First-principles data

| crystal | space group | case | theory | remark | result |
|---|---|---|---|---|---|
| α-cristobalite SiO2(101) with 4.9 single silanols per nm² | - | C atom (in a molecule with no bond to the surface; bonded to 3 H and N; one of 2 alike) of intact adsorbed Me2NNH2, coverage 0.61 per nm² | PBEsol ΔSCF on r²SCAN+rVV10 geometries | its lab check passed, but had no case like this | EB(C 1s) (adsorbate-free surface E_vac = 0, calibrated to one experimental line) 291.90 eV |
| monoclinic hafnium(IV) oxide | P2₁/c | niobium incorporated on the hafnium sublattice next to silicon incorporated on the hafnium sublattice, charge -1, spin 1, about C1 symmetry, nucleus: Hf with 7 O at 2.04 to 2.27 Å, 3.3 Å from the atom with the most spin | r²SCAN on HSE06 geometries | - | spin density integrated over the atom's Voronoi cell 0.005 electrons |
| aqueous-phase hydrolysis by H2O of the Si–O bond of the SiO_xN_y model cluster Si(OH)₃-OSi(NH₂)₃ | - | in neat water with 3 additional explicit waters, associative route | r²SCAN-D4/SMD//B3LYP-D4 | this method missed its lab check | Gibbs free energy barrier at 25 °C (largest rise from the reactants or any preceding minimum) 67.9 kJ mol⁻¹; base-10 logarithm of the per-bond Eyring rate (s⁻¹) in neat water at 25 °C 0.9 |
| H:Si(001)-2×1 | - | reaction CH3(g) + H* → CH4(g) (abstraction by a radical) at a surface Ge atom next to Ge, calculated in a cell of 2.36 square nanometers | transition-state theory on HSE06-D3(BJ)//r²SCAN+rVV10 with a CCSD(T) cluster correction | r2SCAN+rVV10 missed its lab check on barriers | log10(r/s⁻¹) per free site from the gas at 1 Torr and 400 °C 4.3; log10(r/s⁻¹) per free site from the gas at 1 Torr and 600 °C 4.5; log10(r/s⁻¹) per free site from the gas at 1 Torr and 800 °C 4.6; log10(r/s⁻¹) per free site from the gas at 1 Torr and 1000 °C 4.7 |
| the reaction SiH2I2* → SiHI2* + H* on Si-terminated C54-TiSi2(111) precovered with 8.8 Br per nm² | - | 1.36 nm² cell | rev-vdW-DF2 | this method missed its lab check on clean surfaces' barriers; the layer has a lower arrangement that the search missed; the barrier may be too high, as the path starts above the reactants' lowest state; the surface itself rearranges; counts from the reactant's rearranged layer; the top may be too high, as its layer is in a higher form than the reactant's; the search may have missed a lower arrangement of the layer; may include a further rebuilding of the surface; the layer is metastable | transition-state energy referenced to the vapour-phase reactant 1.63 eV |
| amorphous phase of In-Ga-Zn-O with 4:1:1 cation stoichiometry | - | In atom (bonded to 5 O; to 6 O without the defect; 2.54 Å from the defect) at an O vacancy (charge +2; the missing O was bonded to 3 In; nearest metals In at 2.3 Å, In at 2.5 Å, In at 2.8 Å, In at 3.0 Å and In at 3.1 Å) | HSE06 on r²SCAN geometries | such values missed their lab check, which had only other elements; a learned potential made the glass | nuclear quadrupole interaction constant C_Q(¹¹⁵In) 135 MHz |
| amorphous phase of In-Ga-Zn-O with 10:1:1 cation stoichiometry | - | In atom (bonded to 5 O; 3.19 Å from the defect) at an O vacancy holding one H (charge +1; as H on metal; the missing O was bonded to 2 In and 1 Ga; nearest metals In at 1.8 Å, In at 2.2 Å, Ga at 2.8 Å, In at 3.2 Å and In at 3.6 Å) | LAK on r²SCAN geometries | such values missed their lab check, which had only other elements; a learned potential made the glass | nuclear quadrupole interaction constant C_Q(¹¹⁵In) -290 MHz |
| V at the Σ9 (114)[1-10] symmetric tilt grain boundary in bcc Mo | - | one solute atom per 0.84 nm² | DFT-r2SCAN | not checked against measurements | solute segregation energy at the as-cleaved fracture surface, no redistribution to more stable sites, relative to a substitutional site in bulk Mo (negative means attraction to the surface) 0.08 eV |
| aqueous In-O scission with H₃PO₄ as the etching species (In(OH)F(H₂O)-OIn(OH)₂(H₂O) cluster for In₂O₃) | - | 3 extra explicit H2O, [etchant] = 1 M, incoming ligand coordinates to the metal first | PBE0-D3(BJ)/SMD//B3LYP-D4 | this method missed its lab check; the change with temperature is unreliable; the metal has fewer neighbors than in many solids, so may react far more easily than its film; the metal may hold too few waters; ωB97M-V's barriers on metals are below measured ones; forms with a further bridge, which can be much lower, were left out | log10 of the per-bond transition state theory rate in s⁻¹ at 80 °C in 1 M etchant 6.5; log10 of the per-bond transition state theory rate in s⁻¹ at 160 °C in 1 M etchant 7.5 |
| reaction Rh(C2H4)2(Cp)* → Rh(C2H4)2* + (Cp)* on Rh(111) precovered with 3.8 NH per nm² | - | 1.57 nm² of surface per periodic cell | harmonic transition-state theory on optB88-vdW//rev-vdW-DF2 | the same calculation in rev-vdW-DF2 missed its lab check on clean surfaces' barriers; any barrier to entering the layer is left out; only an estimate, as no saddle converged; may be too fast, as any rise to the separated fragments isn't counted | log10 of the reactive sticking probability at 300 °C, assuming no blocking by the layer -4.3 |
| amorphous In-Ga oxide (In:Ga = 1:5) | - | O atom (bonded to 2 In and 2 Ga at 1.93 to 2.21 Å), defect-free, quenched sample 5 | DFT-r2SCAN | such values missed their lab check; a learned potential made the glass; the sign means little, as η is near 1 | C_Q(¹⁷O) 1.62 MHz; ηQ 0.97 |
| reaction H2* → 2 H* on Ni-terminated δ-Ni2Si(100) (axes b < a < c) precovered with 2.9 PF3 per nm² | - | 1.05 nm² of surface per periodic cell | r²SCAN+rVV10//rev-vdW-DF2 | not checked against measurements | ΔrE for separately adsorbed species 0.00 eV |
| ZrSiO₄ (zirconium(IV) silicate) | I4₁/amd | lanthanum incorporated on the zirconium sublattice next to phosphorus incorporated on the silicon sublattice, most favourable atomic arrangement for each defect charge | DFT-r2SCAN | not checked against measurements | relaxation volume in charge state 0 15.6 Å3; dE_f/dε for biaxial strain in the (001) plane, tension positive, q = 0 -334 meV/%; dE_f/dε for uniaxial stress ∥ [100] (ε > 0 in tension, q = 0, min. over orientations) -161 meV/%; rate of change of the formation energy with uniaxial-stress tensile strain along [100], q = 0, highest value over orientations -158 meV/% |
| fluorinated wurtzite-phase ZnO(10-10) carrying 11.9 F/nm² | - | C atom (bonded to 2 H, O and C) of intact adsorbed EtOH, coverage 0.75 × 10¹⁴ cm⁻² | r²SCAN on r²SCAN+rVV10 geometries | the surface is metastable, as it has a lower form | C Bader charge (ground state) 0.40 e; q_Bader(C) with the core hole (hole charge included) -0.59 e; ΔN_Bader of the adsorbate (core-hole state minus ground state, overestimates charge transfer) 0.13 |
| interstitial O near the interface of Al2SiO5 on GaN(0001) | - | 0.4 Å into the amorphous Al2SiO5 from interface 2, the N face, (000-1), of GaN against Al2SiO5, bonded to 1 H + 1 N at charge 0, bonded to 2 Al at charge -2, Fermi level at the VBM of GaN, against O2 molecules | DFT-r2SCAN | one site in one model; includes a wider rearrangement of the stack; not checked against measurements | formation energy for a defect charge of -2 0.23 eV |
| Si–O bond-breaking reaction of the SiO₂ model cluster Si(OSiH₃)₃-OSiH₃ with HO₂⁻ (O–O bond retained) in water | - | extra explicit waters: 3, etchant: 1 M, mechanism: associative | B3LYP-D4/C-PCM | this method missed its lab check | Gibbs free energy rise ΔG (25 °C, between the two barrier-defining points of ωB97M-V) 65.4 kJ mol⁻¹ |
| pyridine adsorbed on GaN(0001), with H on three in four of the top Ga atoms | - | coverage 0.95 per nm², reacted: C5H7N (with H2 from the surface, on Ga) | r²SCAN+rVV10 | not checked against measurements; the slab has an unscreened polarization field; other products may be lower | reactive chemisorption energy, gas-phase reference (negative = exothermic) -1.76 eV |
| Si(100)-(2×1):F with one F per dimer Si atom | - | one impact of a neutral 5 eV Cl atom, incident along the surface normal, aim point 0.1 Å from the topmost Si, trajectory 0.59 Å from F (1.5 Å above the top) and 0.10 Å from a top Si, T = 0 K, at peak force on the projectile | r²SCAN molecular dynamics | one trajectory, not a mean | force felt by the impacting particle 7.6 eV/Å; projectile–F nearest-neighbor distance 1.79 Å; projectile depth below the topmost host atom (negative if above) -3.01 Å; projectile KE 2.37 eV |
| wurtzite AlN co-doped with Ca (16.7% of cation sites) and Hf (16.7% of cation sites) | - | ε = +1% (biaxial), (0001) film, Al₃₂Ca₈Hf₈N₄₈ SQS supercell, collective wurtzite-to-wurtzite inversion via the layered-hexagonal geometry | DFT-r2SCAN | not checked against measurements | ΔEsw (switching barrier) 262.1 meV per formula unit; energy of the switched state relative to the initial state, with the dopant sites unchanged -14.6 meV per formula unit; switched charge density along c divided by two (Ps) 106.8 μC/cm2 |
| amorphous phase of In-Ga-Zn-O with 1:3:2 cation stoichiometry | - | Ga atom (neighbours O at 1.84, 1.84 and 1.90 Å; nearest metal Ga at 2.73 Å; 2.52 Å from the defect) with the most spin in its sphere at an O vacancy (charge +1; the missing O was bonded to 3 Ga; nearest metals Ga at 2.1 Å, Ga at 2.5 Å, Ga at 2.6 Å, Zn at 2.7 Å and Ga at 3.5 Å) | LAK on r²SCAN geometries | not checked against measurements; a learned potential made the glass; the isotropic part lacks core polarization; this form is never the stable one in HSE06 | isotropic component of the ⁶⁹Ga hyperfine coupling tensor 1999 MHz; smallest-magnitude ⁶⁹Ga A-tensor principal value 1927 MHz; intermediate-magnitude principal value of the ⁶⁹Ga hyperfine tensor 1930 MHz; largest-magnitude principal component of the gallium-69 hyperfine interaction 2140 MHz |
| single interstitial Co atom in a-La₂O₃ | - | +3 charge state, Fermi level at the middle of the gap, averaged over supercells using the most stable site in each | r²SCAN+rVV10 on r²SCAN geometries | not checked against measurements; a learned potential made the glass; charge or spin leaves the guest in some cells; an electronic state is unsure; the glass settled further in some cells | incorporation energy with respect to bulk Co 1.71 eV; E_sol vs. isolated Co atom -3.18 eV |
| Au diffusion along the Σ11 (113)[1-10] symmetric tilt grain boundary in fcc Cu | - | - | DFT-r2SCAN | this method missed its lab check | activation energy for migration of the Au–vacancy pair on Cu sites along [1-10] 0.52 eV; activation energy for migration of the Au–vacancy pair on Cu sites along [33-2] 1.01 eV |
| single Mn adatom on one-layer MoTe₂ | - | - | rev-vdW-DF2 | the same calculation in r2SCAN+rVV10 missed its lab check on barriers; a closer site of lower spin may have been missed | Ea for hopping along the fast-diffusion direction 0.188 eV |
| surface reaction BH₃* → BH₂* + H* over Ru(10-15) in the presence of 1.8 adsorbed acac groups per nm² | - | 1.69 nm² cell, acac: acetylacetonate | r²SCAN+rVV10//rev-vdW-DF2 | the same calculation in rev-vdW-DF2 missed its lab check on clean surfaces' barriers; the barrier may be too high, as the path starts above the reactants' lowest state; the clean surface's cell may differ in width | TS energy shift, covered minus clean surface, gas-referenced 0.34 eV |
| OH-terminated amorphous InGaZnO₄ (6.9 OH nm⁻²) | - | band of the O-H stretch of OH bonded to Ga (one mode per cell) at the reacting site after the step O-H* + O-ZnEt* → (O)2Zn* + C2H6 (earlier: ZnEt2 binds at O-H and loses Et as C2H6), cell covering 1.2 square nanometres | DFT-PBEsol | such values missed their lab check in r2SCAN+rVV10; one small patch, and a learned potential made the glass; the product may have lower forms | vibrational frequency in the harmonic approximation 3710 cm^-1 |
| fifth transition state in the aqueous cleavage of the Si-N bond of SiF3-NHSiH3 (a cluster model of silicon nitride) by H3PO4 | - | 6 further explicit waters, etchant at 1 mol/L, associative path; at this point: Si-N breaks | ωB97M-V/SMD//B3LYP-D4 | - | Si(central)–N(leaving) Wiberg index 0.05; IAO charge on the central Si atom 1.99 e; partial charge on the leaving nitrogen from intrinsic atomic orbital analysis -1.02 e |
| the gas-phase ligand exchange Ti(N(CH3)2)2Cl2 + Si2H6 → TiH(N(CH3)2)Cl2 + CH3N(CH3)SiH2SiH3 | - | - | PW6B95-D3(BJ)//ωB97X-D3(BJ) | not checked against measurements; the saddle lies below the separated products | H(TS) − H(separated reactants) at 298 K on the singlet (S = 0) surface 39.0 kJ mol⁻¹ |
| fluorinated monoclinic ZrO2(-111), with 18.0 F per nm² | - | ligand transfer F* + SiCl(CH3)3 → Cl* + SiF(CH3)3, which hands Cl to a top Zr atom (originally bonded to 5 F and 3 O), 1.33 nm² cell | r²SCAN+rVV10 | this method missed its lab check on barriers; a lower path may exist; other bonds change too; the product has a lower form; the starting site has a lower form; the surface is metastable, as it has a lower form | overall activation energy with desorption included, taken as the largest climb from any state to a later one 1.41 eV |
| 2H-MoS2 | P63/mmc | vacancy of S next to interstitial H, 2H polytype, at the measured lattice, charge +1 | DFT-r2SCAN | such values missed their lab check, which had only other elements | mean initial-state Mo 3d binding energy shift of 3 atoms at 2.2 Å from the defect centre, relative to the pristine crystal 0.61 eV; initial-state shift in S 2p core-electron binding energy (ΔCEBE) from its perfect-crystal value, for a single atom 2.9 Å from the defect center 0.41 eV; mean initial-state S 2p binding energy shift of 6 atoms at 3.1 Å from the defect centre, relative to the pristine crystal 0.44 eV; mean initial-state S 2p binding energy shift of 3 atoms at 3.8 Å from the defect centre, relative to the pristine crystal 0.15 eV; mean initial-state Mo 3d binding energy shift of 2 atoms at 3.8 Å from the defect centre, relative to the pristine crystal 0.42 eV; mean initial-state S 2p binding energy shift of 5 atoms at 4.2 Å from the defect centre, relative to the pristine crystal 0.51 eV |
| amorphous In-Ga-Zn oxide (In:Ga:Zn = 3:1:2) | - | O atom (bonded to 3 In and 1 Zn; 3.67 Å from the defect) at interstitial H (charge +1; as a hydroxyl; nearest metals In at 2.4 Å, In at 2.4 Å, Ga at 2.4 Å, Zn at 2.6 Å and Zn at 3.2 Å) | HSE06 on r²SCAN geometries | such values missed their lab check; a learned potential made the glass | C_Q(¹⁷O) -2.21 MHz |
| TiO₂ (α-PbO₂ prototype, 16 f.u.) with 1 Y-for-Ti and 1 V-for-Ti substitutions | - | stress-free P1 structure, lowest-energy arrangement identified | r²SCAN+rVV10 | not checked against measurements; the α-PbO2-type cell's phonons weren't tested | mean Y–X distance (X = bonded atom) 2.200 Å; effective CN of Y atoms 5.8; mean Ti–X distance (X = bonded atom) 1.939 Å; effective CN of Ti atoms 5.4; mean V–X distance (X = bonded atom) 1.785 Å; effective CN of V atoms 4.4 |
| unpassivated clean GaSb(110) surface | - | neutral Cd atom on Ga's site, cell cross-section 1.58 nm² parallel to the surface | rev-vdW-DF2//r²SCAN+rVV10 | r2SCAN+rVV10 missed its lab check | segregation energy from the sixth atomic layer to the top atomic layer, negative if favourable -0.23 eV; E(layer 2) − E(layer 6) -0.20 eV; segregation energy from the 6th to the 3rd atomic layer, negative if favorable 0.00 eV; energy of the atom in the fourth layer relative to the sixth layer -0.01 eV |